Calculated properties

We ran HSE on an interstitial Cu atom neighboring a Zr-on-Si substitution (Cu_{i}–Zr_{Si}) in alpha-quartz silica (charge +2, spin 1/2, about C1 symmetry, nucleus: Cu with 4 O at 1.88 to 2.28 Å, part of the defect and with the most spin) (remark: transition-metal guests' couplings missed their lab check; much of the isotropic part may be the PAW potential's error; the orbital term is left out, and may be large) and found that its isotropic ⁶³Cu hyperfine coupling a is -12.8 MHz.